First-principles data

DFT (PBEsol) predicts that an Al atom occupying an In lattice site (AlIn) in Sn3In2Mg3 (P-1) (substituted fraction x = 1/8) has a length of lattice vector a of 4.239 Å, a unit-cell parameter b of 4.537 Å, a unit-cell edge length c of 10.25 Å, an average of the 12 shortest interatomic distances from the doping site of 3.188 Å and a relative change in mean atomic volume of -1.177 %.
rVV10 predicts that a S atom occupying a Te lattice site (STe) (next to 3 Sb) in BiSb3Te3 (C2/m) (substituted fraction x = 1/18) has a length of lattice vector a of 7.661 Å, a unit-cell parameter b of 4.419 Å, a unit-cell edge length c of 28.41 Å, an average of the 3 shortest interatomic distances from the doping site of 2.767 Å and a relative change in mean atomic volume of -0.914 %.
DFT (r2SCAN) predicts that a Co atom occupying a Pt lattice site (CoPt) in Al4Pt2Ru (R-3m) (substituted fraction x = 1/8) has a length of lattice vector a of 4.196 Å, a unit-cell edge length c of 20.48 Å, an average of the 11 shortest interatomic distances from the doping site of 2.600 Å and a relative change in mean atomic volume of -1.371 %.
DFT (r2SCAN) gives NiHf2Si2 (C2/m) a length of lattice vector a of 9.666 Å, a unit-cell parameter b of 3.854 Å, a unit-cell edge length c of 9.387 Å, a ρ of 10.14 g/cc, a mean nearest-neighbour (NN) spacing of 2.452 Å and a conventional-cell β of 117.9 degrees.
r²SCAN+rVV10 predicts that a Ni atom occupying a S lattice site (NiS) (site 2 of 3) in titanium trisulphide (P2_1/m) (4.17% Ni doping) has a length of lattice vector a of 4.944 Å, a unit-cell parameter b of 3.409 Å, a unit-cell edge length c of 8.844 Å, an average distance from the dopant atom to the nearest neighboring atom of 2.165 Å and a relative change in mean atomic volume of -0.522 %.
DFT (r2SCAN) gives Pb3ZnLa5 (P6_3/mcm) a length of lattice vector a of 9.824 Å, a unit-cell edge length c of 6.983 Å, a ρ of 7.861 g/cc, a mean nearest-neighbour (NN) spacing of 3.274 Å and an average bond length from Zn to its 8 closest atoms of 3.228 Å.
DFT (PBEsol) predicts that BaCuCrAs2 (I-4m2) has a length of lattice vector a of 4.050 Å, a unit-cell edge length c of 12.71 Å, a ρ of 6.417 g/cc, a mean nearest-neighbour (NN) spacing of 2.629 Å and a minimum nearest-neighbour distance of 2.438 Å.
hybrid DFT (HSE06) predicts that Ti substituting for Si in orthorhombic BeSiN2 (Pna21) (1 in 8) has a length of lattice vector a of 5.015 Å, a unit-cell parameter b of 5.767 Å, a unit-cell edge length c of 4.676 Å, an average of the 4 shortest interatomic distances from the doping site of 1.881 Å and a relative change in mean atomic volume of 2.099 %.
r²SCAN+D3(BJ) predicts that TeAsCl (P63mc) has a length of lattice vector a of 3.888 Å, a unit-cell edge length c of 12.27 Å, a ρ of 4.919 g/cc, a mean nearest-neighbour (NN) spacing of 2.763 Å and a mean interlayer distance of 6.136 Å.
DFT (r2SCAN) gives Ga11In4GeP4Sb12 (Cm) a length of lattice vector a of 12.20 Å, a unit-cell parameter b of 17.16 Å and a unit-cell edge length c of 10.53 Å.
DFT (r2SCAN) gives PdIrLa2 (Fm-3m) a length of lattice vector a of 7.237 Å.
DFT (r2SCAN) gives an As atom occupying a Ge lattice site (AsGe) (site 5 of 6) in Sn5Ge6Si5 (P1) (substituted fraction x = 1/12) a length of lattice vector a of 4.189 Å, a unit-cell parameter b of 7.188 Å, a unit-cell edge length c of 14.18 Å, an average of the 4 shortest interatomic distances from the doping site of 2.592 Å and a relative change in mean atomic volume of 0.403 %.
DFT (r2SCAN) predicts that a Co atom occupying a Ni lattice site (CoNi) in Ni2IrSb6 (P-31m) (substituted fraction x = 1/6) has a length of lattice vector a of 6.659 Å, a unit-cell edge length c of 5.053 Å, an average of the 6 shortest interatomic distances from the doping site of 2.497 Å and a relative change in mean atomic volume of -0.108 %.
DFT (r2SCAN) gives a Cd atom occupying an Au lattice site (CdAu) in AgAuMg2 (Fm-3m) (substituted fraction x = 1/16) a length of lattice vector a of 6.568 Å, an average of the 8 shortest interatomic distances from the doping site of 2.923 Å and a relative change in mean atomic volume of 0.536 %.
DFT (r2SCAN) gives an Au atom occupying a Ni lattice site (AuNi) (next to 4 Ni and 8 Pt) in Ni3Pt4Cr (C2/m) (substituted fraction x = 1/12) a length of lattice vector a of 5.425 Å, a unit-cell parameter b of 5.421 Å, a unit-cell edge length c of 7.900 Å, an average of the 12 shortest interatomic distances from the doping site of 2.742 Å and a relative change in mean atomic volume of 1.821 %.
DFT (r2SCAN) gives Sc4InGaON5 (Cm) (far pair) a length of lattice vector a of 11.06 Å, a unit-cell parameter b of 6.299 Å, a unit-cell edge length c of 9.425 Å and a shortest O···O pair distance d_min of 4.355 Å.